{"compound": "monoclinic hafnium oxide", "system": "hafnium monovacancy, M_tot = 0 μ_B at q = 0, M_tot = 1 μ_B at q = -1", "method": "HISS", "remark": "a lower electronic state was found; the carrier changes its orbital on the way; one vibration describes it poorly; from an extrapolated curve; such barriers missed their lab check, and real ones can be far lower", "classical capture barrier from the configuration-coordinate curves (electron capture at charge 0) [eV]": 0.07}